## Ni4Si in No. 87
GGA-PBEsol results
lattice constant a: 5.419 angstrom
cell length c: 3.535 angstrom
calculated density: 8.409 g/cm³
nearest-neighbor distance averaged over all atoms: 2.410 angstrom
average distance from Ni to its 12 nearest neighbors: 2.449 angstrom

## HfZrTi2Ge8 in No. 25, 2/2 superlattice
DFT-LDA results
calculated energy band gap: 0.00 eV

## Cu4SnGeS2Te4 in No. 25, 1/1 superlattice
HSE results
calculated energy band gap: 0.00 eV

## ordered Zr1.5Ti1.5Sn in No. 187, 1/1 superlattice
HSE results
remark: doubtful: it includes the strain energy of another functional's geometry
formation enthalpy: -0.29 eV atom⁻¹

## LaAuCuGaSn in No. 28, 2/2 superlattice
GGA-PBEsol results
calculated density: 9.508 g/cm³
nearest-neighbor distance averaged over all atoms: 2.657 angstrom
lattice constant a: 6.320 angstrom
b-axis length: 10.24 angstrom
cell length c: 6.345 angstrom
average distance from Ga to its 4 nearest neighbors: 2.511 angstrom

## Hf4InGaC2 in No. 164, 3/3 superlattice
r²SCAN results
DOS near EF (about ±0.4 eV): 0.263 states/eV per atom

## ordered TaMo1.5W1.5 in No. 59, 2/2 superlattice
GGA-PBEsol results
average volume per atom: 15.9 Å³/atom

## LiIrNiGa in No. 216
HSE results
remark: doubtful: it includes the strain energy of another functional's geometry
formation enthalpy: -0.45 eV atom⁻¹

## CrFeNi8 in No. 83, 1/1 superlattice
SevenNet-l3i5 (machine-learned potential) results
formation enthalpy: -0.09 eV atom⁻¹

## Mn2Ir5Rh5 in No. 51, 2/2 superlattice
GGA-PBEsol results
average distance from Ir to its 12 nearest neighbors: 2.672 angstrom

## InCrFCl2 in No. 123
GGA-PBEsol results
magnetization M: 0.80 μB/atom

## CdTiAlGa in No. 47, 1/1 superlattice
DFT-LDA results
formation enthalpy: -0.31 eV atom⁻¹